Fe<sub>3</sub>PtPd<sub>2</sub> in No. 65, neutral Pt vacancy (V<sub>Pt</sub>), 36-atom simulation cell
functional: PBEsol
DOS within ~0.4 eV of E<sub>F</sub>: 0.792 states/eV per atom
spin polarisation near the Fermi level: -52.06 %
total spin moment per cell: 58.71 Bohr magnetons
largest on-site spin moment: 3.003 Bohr magnetons

Be<sub>2</sub>Ge<sub>2</sub>PSb<sub>2</sub>As in No. 1
functional: HSE06
directionally averaged hole effective mass (harmonic mean): 0.167 mₑ
enthalpy of mixing ΔH<sub>mix</sub> from the C2 end members Be<sub>2</sub>Ge<sub>2</sub>PAs<sub>3</sub> and Be<sub>2</sub>Ge<sub>2</sub>PSb<sub>3</sub>: 6.595 meV/atom

RuIr<sub>3</sub> in No. 166, (11-20) face, 8.1 Å thin film
functional: PBEsol
workfunction: 4.85 eV

Mg<sub>2</sub>AgGa<sub>8</sub> in No. 123, neutral Ag on the Ga site (Ag<sub>Ga</sub>) (site 2 of 3), 33-atom cell, μ<sub>i</sub> = μ<sub>i</sub>(pure element)
functional: SevenNet-l3i5 (machine-learned potential)
formation energy: -0.17 eV

LuIrAl in No. 189, (10-10) face, 12.0 Å thin film
functional: r²SCAN
DOS within ~0.2 eV of E<sub>F</sub>: 0.684 states/eV per atom

Mg4Ta3MnN8 in R-3m, neutral Mg-on-Ta antisite, 32-atom cell
functional: r²SCAN
DOS within ~0.4 eV of E<sub>F</sub>: 0.179 states/eV per atom
spin polarisation near the Fermi level: 40.20 %
total spin moment per cell: 7.776 Bohr magnetons
largest on-site spin moment: 3.915 Bohr magnetons

VMo3, (010) film, about 9 Å thick ({110} on the underlying cubic axes)
functional: PBEsol
remark: doubtful
DOS within ~0.2 eV of E<sub>F</sub>: 0.776 states/eV per atom

Sc<sub>2</sub>GeTe in No. 160, (11-20) face, 4.0 Å thin film
functional: PBEsol
⟨d<sub>NN</sub>⟩: 2.627 Å
film thickness (nucleus to nucleus): 2.543 Å
separation of the closest pair of atoms: 2.558 Å

L12 VCo<sub>3</sub>, (311) face, 6.3 Å thin film
functional: PBEsol
remark: doubtful
DOS within ~0.2 eV of E<sub>F</sub>: 1.121 states/eV per atom
spin polarisation near the Fermi level: -49.20 %
largest on-site spin moment: 1.462 Bohr magnetons

YCuPb in No. 186
functional: r²SCAN
average volume per atom: 22.4 Å³/atom

Zr3PtCu2Al3 in P31m
functional: HSE06
DOS within ~0.4 eV of E<sub>F</sub>: 0.403 states/eV per atom

tetragonal silicon disulfide in No. 122, Re atom occupying a Si lattice site (Re<sub>Si</sub>), 1 in every 8 substituted
functional: r²SCAN
total spin moment per cell: 0.998 Bohr magnetons
largest on-site spin moment: 0.671 Bohr magnetons
median of the optical transition energies: 6.269 eV

NiAl<sub>5</sub> in No. 164, (10-10) face, 4.9 Å thin film
functional: MS0
workfunction: 4.11 eV

Ni<sub>2</sub>AuGa, (100)-cut slab, roughly 9 angstroms thick, using the ordered phase's crystallographic axes
functional: r²SCAN
workfunction: 4.36 eV

Zr<sub>6</sub>PdSe<sub>2</sub>, (10-10)-cut slab, slab thickness of about 13 Å, indexed in the ordered cell, Zr atoms nearest the surface replaced with Hf
functional: PBEsol
workfunction: 3.71 eV

WMoS3Se in Imm2, Fe substituting for Mo (site 1 of 2), 1 in 4
functional: r2SCAN+D3(BJ)
lattice parameter along the a axis: 3.208 Å
b: 24.99 Å
c: 5.546 Å
average distance from the dopant site to its 6 nearest neighbors: 2.352 Å
volume change per atom: -0.436 %

SrPdAuAs<sub>2</sub>, (100)-cut slab, slab thickness of about 9 Å, indexed in the ordered cell, Au atoms nearest the surface replaced with Cd
functional: PBEsol
workfunction: 3.87 eV

Ca<sub>2</sub>HgBr<sub>6</sub> in No. 12, neutral Br vacancy (V<sub>Br</sub>) (next to 2 Ca and 1 Hg), 27-atom simulation cell
functional: RS-DDH
remark: doubtful
calculated largest energy gap near the Fermi level: 1.623 eV
calculated HOMO-LUMO energy gap ΔE<sub>HL</sub>: 1.623 eV
total spin moment per cell: 1 Bohr magnetons
largest on-site spin moment: 0.365 Bohr magnetons

ZnAl<sub>4</sub>O<sub>7</sub> in No. 15, neutral Zn on the Al site (Zn<sub>Al</sub>) (site 2 of 2), 48-atom simulation cell
functional: r²SCAN
remark: doubtful: the cell isn't fully relaxed
calculated largest energy gap near the Fermi level: 4.083 eV
calculated HOMO-LUMO energy gap ΔE<sub>HL</sub>: 0.133 eV

L21 MnCo<sub>2</sub>Ge, Nb atom occupying a Mn lattice site (Nb<sub>Mn</sub>), 1 in every 8 substituted
functional: PBEsol
DOS within ~0.4 eV of E<sub>F</sub>: 0.442 states/eV per atom
spin polarisation near the Fermi level: 29.65 %
total spin moment per cell: 38 Bohr magnetons
largest on-site spin moment: 3.096 Bohr magnetons

ordered ZrIn<sub>0.5</sub>Al<sub>0.5</sub> in No. 139, (100) face, 4.3 Å thin film
functional: PET-OMat-S (machine-learned potential)
surface formation energy: 1.22 J/m2

BeCN2 in I-4m2, (100) surface, 14.8 Å film
functional: HSE06
ionisation energy: 6.86 eV

RbScSe<sub>2</sub>O<sub>6</sub> in No. 186, neutral O vacancy (V<sub>O</sub>) (3-fold site), 40-atom cell, μ<sub>i</sub> = μ<sub>i</sub>(pure element)
functional: r²SCAN
formation energy: 3.02 eV

L10 VPt, (101) face, 11.0 Å thin film
functional: r2SCAN+D3(BJ)-ATM
surface formation energy: 2.65 J/m2

CaAuBi<sub>2</sub> in No. 139, (100) face, 11.7 Å thin film
functional: r²SCAN
DOS within ~0.2 eV of E<sub>F</sub>: 0.449 states/eV per atom

ordered Sn<sub>0.6</sub>Ge<sub>0.3</sub>Si<sub>0.1</sub> in No. 8, neutral Sn vacancy (V<sub>Sn</sub>) (site 2 of 6), 30-atom cell, μ<sub>i</sub> = μ<sub>i</sub>(pure element)
functional: BLYP
remark: doubtful: it includes the strain energy of another functional's geometry
formation energy: -0.23 eV

Sc<sub>2</sub>ZrN<sub>3</sub>, (001)-cut slab, approximately 10 Å thick, {110} in cubic notation, with indium replacing the outermost scandium
functional: TM
DOS within ~0.2 eV of E<sub>F</sub>: 0.229 states/eV per atom

BaTl2Cr2O8 in R-3m, neutral Tl vacancy, 26-atom cell
functional: HSE06
calculated largest energy gap near the Fermi level: 2.577 eV
calculated HOMO-LUMO energy gap ΔE<sub>HL</sub>: 0.213 eV
total spin moment per cell: 1 Bohr magnetons
largest on-site spin moment: 0.336 Bohr magnetons

Mn<sub>5</sub>Ir in No. 189
functional: PBEsol
remark: without LO-TO splitting
highest optical phonon frequency at Γ: 297 cm-1

Sr3MgCu3 in P21/m, neutral Sr vacancy (6-fold site), 28-atom cell, from the pure elements
functional: SG4
remark: doubtful: it includes the strain energy of another functional's geometry
formation energy: 1.97 eV

zirconium monophosphide in No. 160, neutral native Zr interstitial (Zr<sub>i</sub>), phosphorus-rich, 28 atoms/cell
functional: PET-OMAD-S (machine-learned potential)
formation energy: 6.49 eV

Y<sub>2</sub>Sc<sub>2</sub>GaN<sub>5</sub> in No. 166, Pb atom occupying a Sc lattice site (Pb<sub>Sc</sub>), 1 in every 6 substituted
functional: HSE06
remark: doubtful: it includes the strain energy of another functional's geometry
substitution energy E<sub>sub</sub>: 7.42 eV